Calculated properties

Within optB88-vdW//rev-vdW-DF2, atomic I coadsorbed with 11.8 preadsorbed O atoms per nm² on Ru(0001) (1.02 nm² cell) (remark: the same calculation in rev-vdW-DF2 missed its lab check on clean surfaces) is found to have an adsorption energy (negative if bound) of -2.24 eV and a change in adsorption energy from the clean surface (positive if weaker) of 1.36 eV.
aqueous [Fe(C2H3O2)(H2O)5]⁺ (octahedral, quintet, ligand bound by 1 carboxyl O; ligand, in any protonation state: acetate) was studied in B3LYP-D4/C-PCM with no outer waters, where its bond length from Fe to the ligand's carboxyl O equals 2.043 Å, its shortest bond length from Fe to water equals 2.178 Å and its longest bond length from Fe to water equals 2.193 Å.
a pair of neutral Al and In atoms in vacuum (lowest electronic state found, relative to the separate atoms) was studied in scalar-relativistic ωB97M-V (remark: not checked against measurements), where its interaction energy (1.8 Å apart) equals 3.990 eV, its interaction energy (2 Å apart) equals 1.118 eV, its interaction energy (2.2 Å apart) equals -0.283 eV and its interaction energy (2.4 Å apart) equals -0.882 eV.
A Ti-on-Y substitution (Ti_Y) in trigonal YOF was studied in G0W0 from r2SCAN + r2SCAN relaxation energies (remark: less sure for a partly filled d or f shell; the host's gap may be too narrow; not converged with the cell's size; not checked against measurements), where its transition level above valence band (+1/0) equals 4.50 eV.
Within DFT-PBEsol, off-center C_Al in ScAl2 (No. 227) (remark: not checked against measurements) is found to have a formation energy relative to that of C's most stable site (extreme Al-rich limit, where a native defect costs no energy) of 1.49 eV, a formation energy relative to that of C's most stable site (extreme Sc-rich limit, where a native defect costs no energy) of 0.53 eV and a formation energy relative to that of C's most stable site (chemical potentials midway between their two extremes) of 1.01 eV.
Within scalar-relativistic Hartree-Fock, an isolated pair of neutral He and Co atoms (lowest electronic state found, spin-unrestricted) (remark: unlike r2SCAN's) is found to have a net number of unpaired spins (1.2 Å apart) of 3 and a net number of unpaired spins (1.3 Å apart) of 3.
the aqueous cleavage of the Si-N bond of Si(OH)3-N(SiH3)2 (a cluster model of silicon nitride) by HF with HCl (3 further explicit waters, etchant at 1 mol/L, its parts already together, associative path) was studied in ωB97M-V/C-PCM//B3LYP-D4 (remark: this method missed its lab check), where its Gibbs energy of the reactant complex relative to the separated reactants (25 °C) equals 16.1 kJ/mol, its Gibbs energy of the first transition state relative to the separated reactants (Si-F forms and H transfer, 25 °C) equals 46.3 kJ/mol, its Gibbs energy of the intermediate relative to the separated reactants (adduct, 25 °C) equals -3.7 kJ/mol, its Gibbs energy of the second transition state relative to the separated reactants (Si-N breaks, 25 °C) equals 2.1 kJ/mol and its Gibbs energy of the product complex relative to the separated reactants (25 °C) equals -51.5 kJ/mol.
A substrate-free layer, 1.4 nm thick, parallel to the (110) plane of Ta (No. 229) (6 atomic layers) was studied in PBEsol on rescaled r2SCAN geometries, where its density of states at the Fermi level equals 1.27 states/(eV atom).
Within r2SCAN+rVV10, nonpolar orthorhombic Pbcn HfO2 co-doped with 6.25 cat.% Y and 3.12 cat.% Ti and charge-compensated by vacancies on 1.56% of the oxygen sites (stress-free, one quasi-random Hf29Y2TiO63 cell) is found to have an effective coordination number of Y of 5.9, a mean bond length of Y of 2.228 Å, an effective coordination number of Hf of 5.7, a mean bond length of Hf of 2.079 Å, an effective coordination number of Ti of 4.7 and a mean bond length of Ti of 1.897 Å.
Within transition-state theory on ωB97M-V//r2SCAN+rVV10, the reaction C3H9Si* + H2 → C3H10Si + H* at a full inhibitor layer of (dimethylamino)trimethylsilane (bound by SiMe3(NMe2) + H* → SiC3H9* + C2H7N; 2.0 per nm²) on β-Si3N4(0001) with 6.0 OH and 6.0 NH per nm² (1.50 nm² cell, gas at 10 Pa) (remark: r2SCAN+rVV10 missed its lab check on layers' densities and losses; the slab has a lower form) is found to have a log10 of the net rate per site in s⁻¹, ignoring competing reactions (150 °C) of -30.5, a log10 of the net rate per site in s⁻¹, ignoring competing reactions (250 °C) of -24.1, a log10 of the net rate per site in s⁻¹, ignoring competing reactions (350 °C) of -19.8 and a log10 of the net rate per site in s⁻¹, ignoring competing reactions (450 °C) of -16.7.
The non-close-packed step running along [11-2] on the (111) surface of Ir (No. 225) (unreconstructed, one layer high, from the vicinal (354) surface with terraces 10.8 Å wide, for the Ir atom with 6 neighbours within 3.25 Å) was studied in DFT-PBEsol, where its outward displacement from the bulk site (normal to the vicinal surface) equals -0.16 Å, its mean change in its bond lengths from the bulk equals -3.3 % and its centre of its occupied d states (relative to the Fermi level) equals -2.77 eV.
Within DFT (LDA), a rutile TiO2 supercell (8 formula units) containing 1 oxygen vacancy and 1 Mg substituting for Ti (lowest arrangement found, (110) film clamped to the lattice of SnO2, space group P1, the ideal rutile cell's axes a ≤ b) (remark: not checked against measurements; for one orientation of the dopants; the cell is polar, so this may be a frozen ferroelectric's response; undoped rutile TiO2 comes out much too soft; includes local shifts around the defects) is found to have an ionic polarization from formal charges of 21.6 μC/cm².
Within r2SCAN+rVV10, a freestanding (110)-oriented film of TiO2 in the α-PbO2 structure (Pbcn, 6 cation layers thick) (indexed on a 4.5 × 5.5 × 4.9 Å cell, bare) (remark: not checked against measurements) is found to have a surface energy (mean of both faces) of 1.41 J/m2 and a magnitude of the difference between its faces' vacuum levels of 0.01 eV.
Within RPBE//rev-vdW-DF2, SiH2OH/W(110) (remark: the same calculation in rev-vdW-DF2 missed its lab check) is found to have a formation energy (against H2O(g), SiH4(g) and H2(g)) of -2.43 eV.
Within DFT-HSE06, fluorine interstitial (F_i) in a-InGaZnO4 quenched at a rate of 270 K/ps (at a site where it rests at charge -1 as a fluoride ion, with F bonded to Zn at 2.02 Å, Zn at 2.16 Å, In at 2.22 Å, Fermi level at the conduction band minimum, against ½F2) (remark: a learned potential made the glass; not checked against measurements; one site in one model) is found to have a formation energy (charge -1) of -3.05 eV.
the antipolar o-phase of HfO2 with space group P 2_1/b 2_1/c 2_1/a (Pbca) (clamped to the polar phase's (001) plane at -2% biaxial strain, in its own lowest orientation) was studied in DFT-PBEsol (remark: not checked against measurements), where its shortest edge of the pseudocubic cell equals 4.917 Å, its middle edge of the pseudocubic cell equals 5.124 Å and its longest edge of the pseudocubic cell equals 5.223 Å.
Within HSE06+rVV10 on r2SCAN+rVV10 geometries, Zn adatom on pristine freestanding monolayer h-BN (remark: the same calculation in r2SCAN+rVV10 missed its lab check) is found to have a binding energy (at its deepest site, against the free atom, positive if bound) of 0.14 eV and an energy relative to the free atom (at the transition state for passing through) of 7.76 eV.
Within HSE06-D3(BJ)//r2SCAN+rVV10, the reaction N-H* + N-Hf(NH2)3* → (N)2Hf(NH2)2* + NH3 (condensation; following N-H* + HfCl4 → N-HfCl3* + HCl and then N-HfCl3* + NH3 → N-HfCl2(NH2)* + HCl and then N-HfCl2(NH2)* + NH3 → N-HfCl(NH2)2* + HCl and then N-HfCl(NH2)2* + NH3 → N-Hf(NH2)3* + HCl; the grafted Hf is bonded to one NH and one NH2 of the surface) on NH2- and H-covered AlN(10-10), each outermost Al bearing one NH2 and each outermost N one H (0.93 nm² cell) (remark: not checked against measurements) is found to have an activation barrier of 0.46 eV, a reverse barrier (from the adsorbed products) of 0.26 eV and an overall barrier (largest rise from any state to a later one, desorption included) of 1.45 eV.
Within DFT-r2SCAN, an O atom (bonded to 2 In and 2 Zn; 3.49 Å from the defect) at an O vacancy holding one H (charge -1; as H on metal; the missing O was bonded to 1 Ga and 2 Zn; nearest metals Zn at 1.6 Å, Zn at 1.7 Å, Zn at 2.1 Å, Zn at 2.2 Å and Zn at 3.3 Å) in amorphous phase of In-Ga-Zn-O with 1:1:4 cation stoichiometry (remark: such values missed their lab check; a learned potential made the glass; it may ionize in a larger cell; metals trap two of the electrons, and in HSE06 such forms are almost never as stable as charge +1; includes a lasting rearrangement of the glass) is found to have a quadrupole coupling C_Q of ¹⁷O of -1.90 MHz and a field-gradient asymmetry η of 0.37.
NH2* → NH* + H* on N/Ti-terminated TiN(100) was studied in optB88-vdW//rev-vdW-DF2 (remark: not checked against measurements), where its reaction energy (each species adsorbed separately) equals 1.07 eV.
Within transition-state theory on r2SCAN+rVV10, the reaction GeCl2(g) + Cl* → GeCl3* (insertion in a surface bond) at a surface Ge atom next to Ge on Cl-covered Si(001)-2×1 (2.36 nm² cell) (remark: not checked against measurements) is found to have a log10 of the rate constant of crossing the barrier in s⁻¹ (from the adsorbed state, 800 °C) of 9.0 and a log10 of the rate constant of crossing the barrier in s⁻¹ (from the adsorbed state, 1000 °C) of 9.4.
Within binary-encounter-Bethe (BEB) theory on Hartree-Fock orbitals with an ωB97M-V threshold, gaseous HfHF2 (name: difluorohydridohafnium) (remark: not checked against measurements; Hartree-Fock's electronic state may differ from DFT's) is found to have a peak total electron-impact ionization cross section of 6.28 Å² and an electron energy at the peak of the ionization cross section of 90 eV.
Within rev-vdW-DF2, CH3CH_ads → CH2CH_ads + H_ads on silicon-terminated tetragonal MoSi2(112) (remark: not checked against measurements) is found to have a reaction energy (each species adsorbed separately) of 0.07 eV.
Within DFT-r2SCAN, an extra Al atom in amorphous Ta3N5 (charge +3, mean over cells) (remark: not checked against measurements; a learned potential made the glass; a lower path may be missing) is found to have a barrier to migrate 10 Å from its lowest site of 3.31 eV.
The reaction OMe* + SiMe3(NMe2) → NMe2* + SiMe3(OMe) (SiMe3(NMe2) = (dimethylamino)trimethylsilane) on (101) surface of α-cristobalite SiO2 at a coverage of 4.9 OCH3 nm⁻² (1.63 nm² cell, gas at 10 Pa) was studied in transition-state theory on rev-vdW-DF2//r2SCAN+rVV10 (remark: this method missed its lab check on sticking probabilities; a lower, reacted state exists), where its log10 of the net rate per site in s⁻¹, ignoring competing reactions (150 °C) equals -23.7, its log10 of the net rate per site in s⁻¹, ignoring competing reactions (250 °C) equals -20.1, its log10 of the net rate per site in s⁻¹, ignoring competing reactions (350 °C) equals -17.6 and its log10 of the net rate per site in s⁻¹, ignoring competing reactions (450 °C) equals -15.8.
Within HSE06-D3(BJ)//r2SCAN+rVV10 with a ωB97M-V cluster correction, the etch step (*Si)GeI3 + H(g) → *Si• + GeHI3(g) (H• breaking the last Ge-Si back bond, from the Ge side) on Si(111):H with one H per top Si (1.15 nm² cell) (remark: r2SCAN+rVV10 missed its lab check on barriers; semilocal DFT tends to lower or remove radicals' barriers) is found to have an activation barrier (from the adsorbed state) of 0.33 eV and a transition-state energy (relative to the separated reactants) of 0.39 eV.
the gas-phase dissociative ionization e⁻ + GeMe(NH2) → Ge(NH2)⁺ + CH3 + 2 e⁻ was studied in ωB97M-V//ωB97X-D3(BJ) (remark: not checked against measurements), where its thermochemical threshold energy at 0 K equals 9.50 eV.
the gas-phase dissociative electron attachment e⁻ + VO(OiPr)3 → V(OiPr)3⁻ + O was studied in ωB97M-V//ωB97X-D3(BJ) (remark: not checked against measurements), where its thermochemical threshold energy at 0 K equals 4.92 eV.
a vacancy of O at the 180° domain wall on (11-20) in R3c LiNbO3 (the Y wall, charge +2, defect at (0.875, 0.25, 0.625) of the non-polar parent's rhombohedral cell, one defect per 82 Å² of wall) was studied in PBEsol on r2SCAN+rVV10 geometries (remark: not checked against measurements), where its barrier for the same area of wall without the defect equals 0.172 eV.
A Ga atom (bonded to 4 O at 1.82 to 1.86 Å) (the lower in coupling of 2 such) in amorphous oxide of Ga and Zn in the atomic ratio 5:1 (defect-free, quenched sample 2) was studied in r2SCAN with semicore states (remark: such values missed their lab check; a learned potential made the glass; the sign means little, as η is near 1), where its quadrupole coupling C_Q of ⁷¹Ga equals -15.4 MHz.
An O atom (bonded to 2 In and 1 Ga; 2.78 Å from the defect) at an O vacancy holding two H (charge +2; as one H on metal and a hydroxyl; the missing O was bonded to 2 In, 1 Ga and 1 Zn; nearest metals Ga at 1.9 Å, Zn at 2.4 Å, In at 2.7 Å, In at 3.0 Å and In at 3.7 Å) in amorphous phase of In-Ga-Zn-O with 3:2:1 cation stoichiometry was studied in DFT-r2SCAN (remark: such values missed their lab check; a learned potential made the glass), where its quadrupole coupling C_Q of ¹⁷O equals 5.02 MHz and its field-gradient asymmetry η equals 0.20.
an extra Mo atom in amorphous SiOCN with 11% H (charge +1, Fermi level at mid-gap, mean over cells' lowest sites) was studied in r2SCAN+rVV10 on r2SCAN geometries (remark: not checked against measurements; the glass is a bond-switching model), where its solution energy (against bulk Mo) equals 3.85 eV and its solution energy (against a free Mo atom) equals -2.14 eV.